Simulation summary

| Compound | Symmetry | System | Functional | Remark | Formation energy above that of the most favorable Ir site, at the Co-rich extreme where the formation energy of a native defect falls to zero [eV] | Formation energy above that of the most favorable Ir site, at the Si-rich extreme where the formation energy of a native defect falls to zero [eV] | ΔE_f relative to the most stable Ir site (midpoint chemical potentials) [eV] |
|---|---|---|---|---|---|---|---|
| CoSi2 | Fm-3m | added Ir atom, on a Co site, having kicked out the Co atom | DFT-r2SCAN | not checked against measurements | 0.08 | 1.02 | 0.55 |